According to LAK on r2SCAN geometries, an O atom (bonded to 4 Ga; 3.78 Å from the defect) at interstitial H (charge -1; as a hydroxyl; nearest metals Ga at 2.6 Å, Ga at 2.6 Å, Ga at 2.8 Å, Ga at 3.4 Å and Zn at 3.4 Å) in amorphous phase of In-Ga-Zn-O with 2:3:1 cation stoichiometry (remark: such values missed their lab check; a learned potential made the glass; it may ionize in a larger cell; metals trap two of the electrons, and in HSE06 such forms are almost never as stable as charge +1; the sign means little, as η is near 1) has an electric quadrupole coupling constant C_Q of the O-17 nucleus of 2.48 MHz.

According to HSE06 on r2SCAN geometries, an O atom (bonded to 1 Ga and 3 Zn; 3.79 Å from the defect) at an O vacancy (charge 0; the missing O was bonded to 2 Ga and 1 Zn; nearest metals Ga at 1.4 Å, Zn at 1.8 Å, Ga at 2.0 Å, Zn at 3.1 Å and Zn at 3.2 Å) in amorphous Ga-Zn oxide (Ga:Zn = 1:1) (remark: such values missed their lab check; a learned potential made the glass) has an electric quadrupole coupling constant C_Q of the O-17 nucleus of 1.98 MHz.

At the r²SCAN level, an O atom (bonded to 2 In and 2 Ga; to 2 In and 1 Ga without the defect; 3.30 Å from the defect) at interstitial H (charge +1; as a hydroxyl; nearest metals Zn at 2.3 Å, Ga at 2.4 Å, In at 2.6 Å, Ga at 3.0 Å and In at 3.0 Å) in amorphous phase of In-Ga-Zn-O with 3:2:1 cation stoichiometry (remark: such values missed their lab check; a learned potential made the glass) shows an electric quadrupole coupling constant C_Q of the O-17 nucleus of -1.97 MHz and a quadrupolar asymmetry parameter η_Q of 0.16.

At the HSE06 on r2SCAN geometries level, an O atom (bonded to 2 In and 3 Zn at 2.04 to 2.52 Å) in amorphous In-Zn oxide (In:Zn = 1:5) (defect-free, quenched sample 5) (remark: such values missed their lab check; a learned potential made the glass) shows an electric quadrupole coupling constant C_Q of the O-17 nucleus of -1.03 MHz.

According to LAK on r2SCAN geometries, an O atom (bonded to 3 Zn; 3.38 Å from the defect) at an O vacancy with one H 2.4 Å away (charge -1; as H on metal; the missing O was bonded to 1 In, 1 Ga and 2 Zn; the metals nearest to the vacant site are Zn at 1.5 Å, Zn at 1.6 Å, In at 2.0 Å, Ga at 3.0 Å and Ga at 3.6 Å) in amorphous In-Ga-Zn oxide (In:Ga:Zn = 1:1:2) (remark: such values missed their lab check; a learned potential made the glass; it may ionize in a larger cell; metals trap two of the electrons, and in HSE06 such forms are almost never as stable as charge +1; includes a lasting rearrangement of the glass) has an electric quadrupole coupling constant C_Q of the O-17 nucleus of 4.38 MHz.

According to HSE06 on r2SCAN geometries, an O atom (bonded to 1 In and 2 Ga; to 2 Ga without the defect; 2.86 Å from the defect) at an O vacancy holding one H (charge +1; as H on metal; the missing O was bonded to 1 In and 2 Zn; nearest metals Zn at 1.9 Å, In at 1.9 Å, Zn at 1.9 Å, Ga at 3.5 Å and Ga at 3.7 Å) in amorphous phase of In-Ga-Zn-O with 1:2:1 cation stoichiometry (remark: such values missed their lab check; a learned potential made the glass; includes a lasting rearrangement of the glass) has an electric quadrupole coupling constant C_Q of the O-17 nucleus of 4.90 MHz.

According to r²SCAN, an O atom (neighbours Ga at 1.84 Å (which has 4 O), Ga at 1.85 Å (5 O), Ga at 2.02 Å (4 O); 2.54 Å from the defect) at an O vacancy holding two H (charge 0; as two H on metals; the missing O was bonded to 2 Ga and 1 Zn; nearest metals Ga at 1.7 Å, Ga at 1.9 Å, Zn at 2.0 Å, Ga at 3.0 Å and Ga at 3.2 Å) in a-GaZnO (Ga:Zn = 5:1) (remark: such values missed their lab check; a learned potential made the glass) has an electric quadrupole coupling constant C_Q of the O-17 nucleus of 5.27 MHz and a quadrupolar asymmetry parameter η_Q of 0.15.

At the HSE06 on r2SCAN geometries level, an O atom (bonded to 4 Zn at 1.87 to 1.96 Å) in a-GaZnO (Ga:Zn = 1:5) (defect-free, melt-quenched sample 6) (remark: such values missed their lab check; a learned potential made the glass) shows an electric quadrupole coupling constant C_Q of the O-17 nucleus of -1.61 MHz.

According to HSE06 on r2SCAN geometries, an O atom (bonded to 3 Ga; 2.98 Å from the defect) at an O vacancy (charge 0; the missing O was bonded to 1 In and 2 Ga; nearest metals Ga at 1.5 Å, Ga at 1.7 Å, In at 2.2 Å, Ga at 3.5 Å and Ga at 3.6 Å) in amorphous In-Ga oxide (In:Ga = 1:5) (remark: such values missed their lab check; a learned potential made the glass; the sign means little, as η is near 1) has an electric quadrupole coupling constant C_Q of the O-17 nucleus of 4.67 MHz.

According to LAK on r2SCAN geometries, an O atom (of a hydroxyl; neighbours Ga at 1.82 Å (which has 4 O), Zn at 1.99 Å (4 O); H at 1.000 Å; 1.0 Å from the defect) at interstitial H (charge -1; as a hydroxyl; nearest metals Ga at 2.3 Å, Zn at 2.4 Å, In at 2.9 Å, Zn at 3.1 Å and In at 3.3 Å) in amorphous In-Ga-Zn oxide (In:Ga:Zn = 2:1:2) (remark: such values missed their lab check; a learned potential made the glass; the structure isn't a minimum in HSE06; metals trap two of the electrons, and in HSE06 such forms are almost never as stable as charge +1; includes a lasting rearrangement of the glass) has an electric quadrupole coupling constant C_Q of the O-17 nucleus of 6.26 MHz and a quadrupolar asymmetry parameter η_Q of 0.54.

At the HSE06 on r2SCAN geometries level, an O atom (bonded to 3 In and 1 Zn; 3.16 Å from the defect) at an O vacancy with one H 3.6 Å away (charge -1; as H on metal; the missing O was bonded to 3 In and 1 Ga; the metals nearest to the vacant site are Zn at 1.5 Å, Ga at 1.6 Å, In at 2.5 Å, Zn at 2.8 Å and Zn at 3.5 Å) in amorphous phase of In-Ga-Zn-O with 3:1:2 cation stoichiometry (remark: such values missed their lab check; a learned potential made the glass; it may ionize in a larger cell; metals trap two of the electrons, and in HSE06 such forms are almost never as stable as charge +1) shows an electric quadrupole coupling constant C_Q of the O-17 nucleus of -2.20 MHz.

According to r²SCAN, an O atom (bonded to 1 In and 2 Ga at 1.81 to 2.10 Å) in a-InGaO (In:Ga = 1:1) (defect-free, melt-quenched sample 6) (remark: such values missed their lab check; a learned potential made the glass) has an electric quadrupole coupling constant C_Q of the O-17 nucleus of 5.15 MHz and a quadrupolar asymmetry parameter η_Q of 0.32.